With HSE, we obtain for interstitial O in amorphous InGaZnO4 of low density (5.24 g/cm³) (at a site where it rests at charge 0 as a peroxide ion, with O bonded to In at 2.14 Å, In at 2.15 Å, and O bonded to Zn at 2.04 Å, In at 2.28 Å) (remark: a learned potential made the glass; not checked against measurements, and a related check on crystals missed; a single hole may be bound too weakly; one site in one model; includes a lasting rearrangement of the glass) an E_c − ε(-/2-) of 1.67 eV and an ε(-/2-) − E_v of 0.80 eV.